ordered Sc$_{0.25}$Al$_{0.5}$In$_{0.25}$N (R$\bar{3}$m)
functional: PBE
remark: doubtful: it includes the strain energy of another functional's geometry
energy of mixing from Sc3InN4 and Al3InN4 in the R-3m structure: 25.53 meV/atom